{"compound": "LiHgBr₃", "space_group": "C2/m", "system": "+1% biaxial strain parallel to (001)", "method": "rVV10", "wavenumber of the lowest-lying optical phonon at the Brillouin zone centre (negative if imaginary) [cm-1]": 14.84}
{"compound": "Zn₂SnSiP₄", "space_group": "I4̄", "method": "PBEsol", "wavenumber of the lowest-lying optical phonon at the Brillouin zone centre (negative if imaginary) [cm-1]": 89.47, "average ε∞": 11.57, "mean κ_lat (T = 300 K) [W/(m K)]": 27.06, "κL (⊥ c, 300 K) [W/(m K)]": 27.79, "c-axis component of the lattice thermal conductivity tensor at 300 K [W/(m K)]": 25.59, "isotopically pure lattice thermal conductivity κ_pure at 300 K, averaged over x, y and z [W/(m K)]": 29.33}
{"compound": "AgRbBi₂S₄", "space_group": "C2", "method": "r²SCAN", "wavenumber of the lowest-lying optical phonon at the Brillouin zone centre (negative if imaginary) [cm-1]": -45.14}
{"compound": "Cu3AsS4", "space_group": "P-43m", "method": "PET-OMAD-S (machine-learned potential)", "wavenumber of the lowest-lying optical phonon at the Brillouin zone centre (negative if imaginary) [cm-1]": 73.62}
{"compound": "In₂AlN₃", "space_group": "P3̄m1", "method": "PBEsol", "wavenumber of the lowest-lying optical phonon at the Brillouin zone centre (negative if imaginary) [cm-1]": 113.7, "mean κ_lat (T = 300 K) [W/(m K)]": 8.116, "κL (⊥ c, 300 K) [W/(m K)]": 7.774, "c-axis component of the lattice thermal conductivity tensor at 300 K [W/(m K)]": 8.799, "isotopically pure lattice thermal conductivity κ_pure at 300 K, averaged over x, y and z [W/(m K)]": 8.122}
{"compound": "Cs₂YScS₄", "space_group": "P3̄m1", "method": "PBEsol", "wavenumber of the lowest-lying optical phonon at the Brillouin zone centre (negative if imaginary) [cm-1]": 49.75, "mean κ_lat (T = 300 K) [W/(m K)]": 3.340, "κL (⊥ c, 300 K) [W/(m K)]": 3.850, "c-axis component of the lattice thermal conductivity tensor at 300 K [W/(m K)]": 2.320, "isotopically pure lattice thermal conductivity κ_pure at 300 K, averaged over x, y and z [W/(m K)]": 3.347}
{"compound": "KNaPb₂Br₆", "space_group": "R3", "method": "PET-OMat-S+D3(BJ) (machine-learned potential)", "wavenumber of the lowest-lying optical phonon at the Brillouin zone centre (negative if imaginary) [cm-1]": 36.09}
{"compound": "Sc2InAlN4", "space_group": "Pm", "method": "PBEsol", "wavenumber of the lowest-lying optical phonon at the Brillouin zone centre (negative if imaginary) [cm-1]": 113.3, "average ε∞": 6.461, "directionally averaged long-wavelength refractive index": 2.542}